Calculations on the gas-phase dissociative electron attachment e⁻ + BMe2(NEt2) → BMe(NEt2)⁻ + CH3 with B2GP-PLYP-D3(BJ)//ωB97X-D3(BJ) (remark: not checked against measurements) yield a thermochemical threshold at 0 K of 4.46 eV.
With ωB97M-V//ωB97X-D3(BJ), we obtain for electron-impact dissociative attachment of CHF2CF2 gas forming C2HF3 and F⁻ (parent molecule: 1,1,2,2-tetrafluoroethyl radical) (remark: not checked against measurements) a thermochemical threshold at 0 K of -0.81 eV.